Simulation summary

the gas-phase ion-pair formation e⁻ + MoCp(allyl) → Mo(allyl)⁺ + Cp⁻ + e⁻ by PBE0-D3(BJ)//ωB97X-D3(BJ) (remark: not checked against measurements; a ground state's spin is unsure) -> minimum energy thermochemically required for the reaction at 0 K 8.39 eV
gas-phase ion-pair formation e⁻ + BMe2(SMe) → BMe2⁺ + SMe⁻ + e⁻ by PBE0-D3(BJ)//ωB97X-D3(BJ) (remark: not checked against measurements) -> minimum energy thermochemically required for the reaction at 0 K 8.84 eV
ionizing electron–Al(CF$_3$)$_2$ collision in the gas phase that yields the Al(CF$_3$) cation, a neutral CF$_3$ fragment and 2 free electrons by ωB97M-V//ωB97X-D3(BJ) (remark: not checked against measurements) -> minimum energy thermochemically required for the reaction at 0 K 10.15 eV
gas-phase ion-pair formation e⁻ + GeMe2F2 → GeMe2F⁺ + F⁻ + e⁻ by ωB97M-V//ωB97X-D3(BJ) (remark: not checked against measurements) -> minimum energy thermochemically required for the reaction at 0 K 9.36 eV
gas-phase ion-pair formation e⁻ + NEtMe2 → NEtMe⁺ (rearranged) + CH3⁻ + e⁻, parent molecule: ethyldimethylamine by CCSD(T)//ωB97X-D3(BJ) (remark: not checked against measurements) -> minimum energy thermochemically required for the reaction at 0 K 8.43 eV
gas-phase ion-pair formation e⁻ + Al(iPr)Cl2 → AlCl2⁻ + iPr⁺ + e⁻ by CCSD(T)//ωB97X-D3(BJ) (remark: not checked against measurements) -> minimum energy thermochemically required for the reaction at 0 K 8.23 eV
dissociative electron attachment to gas-phase TiOBr yielding O⁻ and TiBr by PBE0-D3(BJ)//ωB97X-D3(BJ) (remark: not checked against measurements) -> minimum energy thermochemically required for the reaction at 0 K 5.41 eV
gas-phase ion-pair formation e⁻ + HfCl(NMe2)3 → HfCl(NMe2)2⁺ + NMe2⁻ + e⁻ by PBE0-D3(BJ)//ωB97X-D3(BJ) (remark: not checked against measurements) -> minimum energy thermochemically required for the reaction at 0 K 9.61 eV
the gas-phase dissociative electron attachment e⁻ + TiEtCl3 → TiCl3⁻ + C2H5 by CCSD(T)//ωB97X-D3(BJ) (remark: not checked against measurements; a large triples correction) -> minimum energy thermochemically required for the reaction at 0 K 0.35 eV
gas-phase ion-pair formation e⁻ + Ge(CH2SiMe3)Cl3 → GeCl3⁻ + CH2SiMe3⁺ (rearranged) + e⁻ by PBE0-D3(BJ)//ωB97X-D3(BJ) (remark: not checked against measurements) -> minimum energy thermochemically required for the reaction at 0 K 5.98 eV
dissociative electron attachment to gas-phase VH$_2$ yielding H⁻ and VH by ωB97M-V//ωB97X-D3(BJ) (remark: not checked against measurements) -> minimum energy thermochemically required for the reaction at 0 K 1.78 eV
dissociative attachment of a free electron to GaCl$_2$Br (gas phase, products GaClBr⁻ and Cl) by r2SCAN-D4//ωB97X-D3(BJ) (remark: not checked against measurements) -> minimum energy thermochemically required for the reaction at 0 K 1.06 eV
dissociative attachment of a free electron to ReO$_3$H (gas phase, products ReO$_3$⁻ and H) by ωB97M-V//ωB97X-D3(BJ) (remark: not checked against measurements) -> minimum energy thermochemically required for the reaction at 0 K -0.17 eV
gas-phase dissociative electron attachment e⁻ + MoCp(allyl) → MoCp⁻ + allyl by PBE0-D3(BJ)//ωB97X-D3(BJ) (remark: not checked against measurements; a ground state's spin is unsure) -> minimum energy thermochemically required for the reaction at 0 K 2.64 eV
electron-induced loss of a singly charged chlorine cation from gas-phase VOCl$_2$ leaving neutral VOCl and 2 free electrons by CCSD(T)//ωB97X-D3(BJ) (remark: not checked against measurements; some of this molecule's thresholds have a large triples correction) -> minimum energy thermochemically required for the reaction at 0 K 17.15 eV
gas-phase dissociative ionization e⁻ + PH2(OMe) → PH2⁺ + OCH3 + 2 e⁻ by CCSD(T)//ωB97X-D3(BJ) (remark: not checked against measurements) -> minimum energy thermochemically required for the reaction at 0 K 13.17 eV